## RhCo3Sb12 (R-3), Pb substituting for Sb (next to 1 Co, 1 Rh and 2 Sb), 1 in 24
rVV10 results
remark: doubtful: it includes the strain energy of another functional's geometry
substitutional energy: 0.72 eV

## K2PbO3 (Cmc2_1), Bi dopant on a Pb site, sublattice concentration 1/6
vdW-DF-cx results
remark: doubtful: it includes the strain energy of another functional's geometry
substitutional energy: -0.02 eV

## IrSn (P-3m1), Ge dopant on an Ir site, sublattice concentration 1/18
optB88-vdW results
remark: doubtful: it includes the strain energy of another functional's geometry
substitutional energy: 0.54 eV

## CuGa2AsSe2 (I-4m2), Sn dopant on an As site, sublattice concentration 1/9
DFT (LDA) results
remark: doubtful: it includes the strain energy of another functional's geometry
substitutional energy: 1.44 eV

## ScBi2AlO6 (P2_1/c), Pb dopant on a Bi site, sublattice concentration 1/8
r2SCAN+rVV10 results
remark: doubtful: it includes the strain energy of another functional's geometry
substitutional energy: 0.96 eV

## PtPd5As (P4/mmm), Al dopant on an As site, sublattice concentration 1/4
SevenNet-l3i5 (machine-learned potential) results
substitutional energy: -0.83 eV

## MoSTe (Pnma), N dopant on a S site, sublattice concentration 1/8
PET-OMat-S+D3(BJ) (machine-learned potential) results
substitutional energy: 1.88 eV

## K2ScTlI6 (R3), Se dopant on an I site (site 2 of 2), sublattice concentration 1/24
DFT-r2SCAN results
substitutional energy: 1.74 eV

## Mo5Si3 (C2/c), Hf dopant on a Mo site (15-fold site), sublattice concentration 1/20
r2SCAN+D3(BJ) results
substitutional energy: -0.69 eV

## Ti3Cu3O (Fd-3m), S dopant on an O site, sublattice concentration 1/4
SevenNet-0 (machine-learned potential) results
substitutional energy: 2.47 eV

## Ag2CuSbS4 (I-42m), As dopant on a S site, sublattice concentration 1/16
DFT (LDA) results
remark: doubtful: it includes the strain energy of another functional's geometry
substitutional energy: 1.02 eV

## HfPd9Zn2 (P4/mmm), Mg dopant on a Zn site, sublattice concentration 1/4
PET-OMat-S (machine-learned potential) results
substitutional energy: -0.65 eV

## TlTe (C2/c), Zn dopant on a Tl site, sublattice concentration 1/16
PET-OMat-S (machine-learned potential) results
substitutional energy: 0.14 eV

## La2RuNi3As4 (C222), Ga dopant on an As site (site 2 of 3), sublattice concentration 1/12
DFT-r2SCAN results
substitutional energy: 0.37 eV

## MgScAu2Si2 (Amm2), Ge dopant on a Si site, sublattice concentration 1/8
MACE-MPA-0 (machine-learned potential) results
substitutional energy: 0.05 eV

## WAl4 (Cm), Ta dopant on a W site (10-fold site), sublattice concentration 1/6
DFT-r2SCAN results
substitutional energy: 0.19 eV

## ScCu9Ga2 (C2/m), Hg dopant on a Ga site, sublattice concentration 1/6
BLYP results
remark: doubtful: it includes the strain energy of another functional's geometry
substitutional energy: -0.20 eV

## zinc-blende GaN, Cl dopant on a N site, sublattice concentration 1/16
WC results
remark: doubtful: it includes the strain energy of another functional's geometry
substitutional energy: 3.67 eV

## Ti2Ni2Cu2InAl (P-4m2), Ta dopant on a Ti site (14-fold site), sublattice concentration 1/8
BEEF-vdW results
remark: doubtful: it includes the strain energy of another functional's geometry
substitutional energy: 0.76 eV

## Ti2Si3 (Fmmm), Zr dopant on a Ti site (11-fold site), sublattice concentration 1/12
DFT-r2SCAN results
substitutional energy: -0.47 eV

## LaIrPtGa2 (Cmme), Au dopant on a Pt site, sublattice concentration 1/6
PET-OMat-S (machine-learned potential) results
substitutional energy: 0.80 eV

## orthorhombic BaTiO3, As dopant on an O site (next to 2 Ti), sublattice concentration 1/24
DFT (LDA) results
remark: doubtful: it includes the strain energy of another functional's geometry
substitutional energy: 9.40 eV

## Zn4Se3Te (Pmm2), Sb substituting for Te, 1 in 4
rVV10 results
substitutional energy: 1.30 eV

## Rh7Co (Fm-3m), Ni dopant on a Co site, sublattice concentration 1/4
DFT-HSE06 results
remark: not the ground state; doubtful: the cell isn't fully relaxed
substitutional energy: 0.58 eV

## corundum-type Ti2O3 (R-3c), Pb dopant on a Ti site, sublattice concentration 1/16
r2SCAN+SOC results
substitutional energy: 6.14 eV

## L12 NbIr3, Al dopant on a Nb site, sublattice concentration 1/8
r2SCAN+D3(BJ) results
remark: doubtful
substitutional energy: 0.69 eV

## H2CuSeO5 (P-1), F dopant on an O site (site 5 of 5), sublattice concentration 1/20
DFT-HSE06 results
remark: doubtful: it includes the strain energy of another functional's geometry
substitutional energy: -0.19 eV

## Cd6ZnSTe6 (P1), Al substituting for Cd (site 3 of 6), 1 in 12
DFT-PBEsol results
substitutional energy: 0.76 eV

## trigonal LaF3, Cl dopant on a F site (next to 6 F and 3 La), sublattice concentration 1/54
BEEF-vdW results
remark: doubtful: it includes the strain energy of another functional's geometry
substitutional energy: 3.04 eV

## Y2CoNiB2N2 (P-4m2), Mn substituting for Co, 1 in 4
MACE-MPA-0 (machine-learned potential) results
substitutional energy: 0.62 eV

## Ga4AlSb5 (I-4m2), Te dopant on a Sb site (site 1 of 3), sublattice concentration 1/15
DFT (LDA) results
remark: doubtful: it includes the strain energy of another functional's geometry
substitutional energy: 0.41 eV

## Rh3Ga2Al2 (R-3m), Sn dopant on an Al site, sublattice concentration 1/8
PET-MAD-S 1.6 (machine-learned potential) results
substitutional energy: 1.35 eV